Simulation summary

Y- and Mo-codoped o-HfO₂ (Pca2₁), Y at 6.25% and Mo at 3.12% of the cation sublattice, unstressed, disorder represented by a single Hf₂₉Y₂MoO₆₄ quasirandom cell
functional: DFT-r2SCAN
remark: not checked against measurements
ε_∞ (mean): 4.80

the reaction Ti(N(CH3)2)2Cl2* → Ti(N(CH3)2)2Cl* + Cl* on Al-terminated γ-TiAl(110) precovered with 6.6 H per nm², 1.37 nm² cell
functional: RPBE//rev-vdW-DF2
remark: the layer rearranges into a lower form than its reference; counts from the reactant's rearranged layer
E_a from the adsorbed reactant: 0.41 eV

Si–Ge scission in SiGe by F⁻(aq) with NH₄⁺(aq) (cluster model: SiH(OH)₂-GeH₃), reactants plus 3 explicit H2O, preformed etchant complex conc. 1 M, associative mechanism
functional: ωB97M-V/SMD//B3LYP-D4
remark: this method missed its lab check; the change with temperature is unreliable; ωB97M-V's barriers for Ge and SiGe are far above those from measured etch rates
overall free-energy barrier ΔG‡ (80 °C, largest climb from the reactants or any earlier minimum): 41.5 kJ mol⁻¹
log10 of the Eyring rate constant per bond (s⁻¹) at 80 °C and 1 M preassociated etchant: 6.7

tetragonal SrTiO₃ (space group I4/mcm), Mn atom occupying a Ti lattice site, spin state with total moment 4 μB for defect charge -1 and 5 μB for defect charge -2
functional: DD-r²SCAN + one-dimensional multiphonon theory with HSE06 coupling
remark: depends on the cell's size; may include a distortion of the host itself; from an extrapolated curve; other routes probably dominate; such values missed their lab check badly, and real capture can be far faster
direct NMP hole capture cross section, 300 K, charge state -2: 3.7e-21 cm²

pristine platinum (111) substrate, O atom (bonded to H and C, and to Pt of the surface) of intact adsorbed EtOH, surface coverage 0.94 nm⁻²
functional: RPBE ΔSCF on r²SCAN+rVV10 geometries
O 1s binding energy (referenced to the Fermi level, calibrated to one measured line): 532.26 eV

hydroxylated anatase TiO₂(001) slab with 4.7 terminally bound OH per nm² of surface, F atom (bonded to Hf, and to Ti of the surface; one of 3 alike) of intact adsorbed HfF4, surface coverage 0.78 nm⁻²
functional: HSE06 ΔSCF on r²SCAN+rVV10 geometries
remark: not checked against measurements; the real surface's full reconstruction is left out
F 1s binding energy minus that of F bonded to Hf in gaseous HfF₄: -2.17 eV

polar o-Hf₀.₅Zr₀.₅O₂ with 12.5% of the cations replaced by Sc and 3.12% of the O sites left vacant as compensation, ε = -2% (biaxial), (001) film, Hf₁₄Zr₁₄Sc₄O₆₂ SQS supercell, uniform P reversal, spacer and polar layers trading places
functional: r²SCAN+rVV10
remark: not checked against measurements; the polar phase is strongly distorted
ΔE_sw (switching barrier): 45.3 meV per formula unit
relative energy of the reversed state (initial state = 0, dopants not redistributed): 40.3 meV per formula unit
spontaneous polarisation along c, taken as half the switched charge: 41.9 μC cm⁻²

NH₂ on Ge(100)-(2×1) bearing a SH–H pair on every dimer in the same-side (non-alternating) arrangement along the row, 0.78 intact molecules per nm²
functional: ωB97M-V//r²SCAN+rVV10
remark: not checked against measurements; at best metastable, as a reacted form is lower in r2SCAN+rVV10; a bond of the surface opens
E_ad (negative values indicate attraction to the surface): -1.43 eV

Ca-Sn co-doped h-BN-like AlN (16.7% Ca, 16.7% Sn of cation sites), constrained to be planar, unstressed, disorder represented by a single Al₃₂Ca₈Sn₈N₄₈ quasirandom cell
functional: r²SCAN+rVV10
remark: the same calculation in HSE06 missed its lab check
calculated band-gap energy (counting any defect levels): 1.30 eV

a-In–Ga–Zn–O with cation ratio In:Ga:Zn = 1:3:6, O atom (bonded to 2 Ga and 2 Zn; 3.00 Å from the defect) at interstitial H (charge -1; as H on metal; nearest metals Zn at 1.7 Å, Zn at 1.9 Å, Zn at 2.0 Å, Zn at 3.1 Å and Zn at 3.4 Å)
functional: HSE06 on r²SCAN geometries
remark: such values missed their lab check; a learned potential made the glass; usually not the lowest form at this charge; includes a lasting rearrangement of the glass
NQCC C_Q for ¹⁷O: -2.29 MHz

amorphous Ga-Zn oxide (Ga:Zn = 5:1), O atom (neighbours Ga at 1.87 Å (which has 4 O), Ga at 1.88 Å (5 O), Ga at 1.89 Å (4 O); 2.45 Å from the defect) at an O vacancy (charge 0; the missing O was bonded to 2 Ga and 1 Zn; nearest metals Ga at 1.3 Å, Zn at 1.8 Å, Ga at 2.4 Å, Ga at 2.9 Å and Zn at 3.5 Å), 1 eV broadening, energy scale calibrated to ZnO's measured peak
functional: r²SCAN with half a core hole
remark: such values missed their lab check; a learned potential made the glass
O K-edge onset energy (σ = 0.25 Mb): 533.09 eV
centre of gravity of the oxygen K-edge X-ray absorption spectrum over 528–548 eV: 539.27 eV
location of the 1st of 2 maxima in the O K-edge absorption cross-section: 535.7 eV
O K-edge absorption peak energy (2nd of 2 peaks): 539.4 eV

rhombohedral LaAlO₃, Ca atom occupying a La lattice site, spin state with total moment 1 μB for defect charge 0 and 0 μB for defect charge -1
functional: DFT-HSE06
remark: from an extrapolated curve; such barriers missed their lab check, and real ones can be far lower
classical h⁺ capture barrier (CCD curve crossing, q_initial = -1): 0.08 eV
Marcus activation energy for hole capture by the defect in charge state -1: 0.12 eV